Mg4IrCu intermetallic (P4/mmm, No. 123), neutral antisite Cu on the Mg sublattice (Cu_Mg) (13-fold site), supercell size: 24 atoms, reference: pure elements by optPBE-vdW => formation energy 0.8 eV
Ca3MgIn12 intermetallic (P4/mmm, No. 123), neutral He interstitial (He_i), supercell size: 32 atoms, reference: pure elements by optPBE-vdW (remark: doubtful: it includes the strain energy of another functional's geometry) => formation energy 1.9 eV
Ga2Se2Te (Cc, No. 9), neutral antisite Te on the Ga sublattice (Te_Ga) (next to 3 Se and 1 Te), supercell size: 40 atoms, reference: pure elements by HSE06 (remark: doubtful: it includes the strain energy of another functional's geometry) => formation energy 3.1 eV
In4GaAl2As7 (R3m), neutral Al-on-In antisite (site 4 of 4), 42-atom cell, from the pure elements by r2SCAN => formation energy -0.6 eV
Mn4CuAl5 intermetallic (P4/mmm, No. 123), neutral vacant Cu site (Vac_Cu), supercell size: 40 atoms, reference: pure elements by PBEsol => formation energy 0.6 eV
Li5PS (P4/mmm), neutral S vacancy, 56-atom cell, from the pure elements by vdW-DF3-opt1 (remark: doubtful: it includes the strain energy of another functional's geometry) => formation energy 4.8 eV
Ba6Sr2Pd (Fm-3m), neutral N interstitial, 36-atom cell, from the pure elements by PET-OMat-S+D3(BJ) (machine-learned potential) => formation energy -1.2 eV
InGaAsSb (Cm, No. 8), neutral antisite In on the Sb sublattice (In_Sb) (next to 2 Ga and 2 In), supercell size: 36 atoms, reference: pure elements by LDA (remark: doubtful: it includes the strain energy of another functional's geometry) => formation energy 1.2 eV
Pb2SnSeTe2 (P1, No. 1), neutral vacant Te site (Vac_Te) (site 2 of 4), supercell size: 24 atoms, reference: pure elements by SCAN+rVV10 (remark: doubtful: it includes the strain energy of another functional's geometry) => formation energy 1.9 eV
ScInZnSe3 (scandium indium zinc selenide) (Cmcm, No. 63), neutral antisite In on the Zn sublattice (In_Zn), supercell size: 36 atoms, reference: pure elements by r2SCAN => formation energy 1.7 eV
BaNi2Cu3 intermetallic (Cmcm, No. 63), neutral vacant Ba site (Vac_Ba), supercell size: 24 atoms, reference: pure elements by r2SCAN => formation energy 2.5 eV
Na3NbS2Se2 (Fmm2, No. 42), neutral antisite Nb on the Na sublattice (Nb_Na) (14-fold site), supercell size: 32 atoms, reference: pure elements by PBEsol => formation energy 2.6 eV